DFT results

When a Σ = 7 (123) CSL boundary in copper with S inserted at interstitial position 1 and a second S in place of the tightly packed Cu atom is calculated with PET-MAD (a learned potential), the segregation energy per defect is -0.964 eV and the excess volume is 1.63 Å.